{"formula": "tungsten disilicide", "sg": "No. 139", "case": "0.2 at.% excess W", "xc": "PBEsol + transition-state theory with r2SCAN vibrations", "remark": "the same calculation in r2SCAN missed its lab check on diffusion in compounds; may not be converged with the cell's size; a lower path may exist", "activation energy for net-transport (non-tracer) diffusion of W in the basal plane at 300 °C [eV]": 1.21, "common logarithm of the basal-plane net-transport diffusivity (not the tracer value) of tungsten in cm²/s at 100 °C": -21.3, "common logarithm of the basal-plane net-transport diffusivity (not the tracer value) of tungsten in cm²/s at 300 °C": -15.6, "common logarithm of the basal-plane net-transport diffusivity (not the tracer value) of tungsten in cm²/s at 400 °C": -14.0}